Compound; Symmetry; System; Theory; Near-Fermi-level density of states (DOS, window half-width ≈ 0.4 eV) [states/eV per atom]
tetragonal Ta₂Co; I4/mcm; with -1% equibiaxial strain applied parallel to (001); optB88-vdW; 0.912
ZrMoN2; P3m1; neutral N vacancy, under -0.5% of biaxial strain in the (0001) plane (on the ordered crystal's own axes), 36-atom cell; PBEsol; 0.426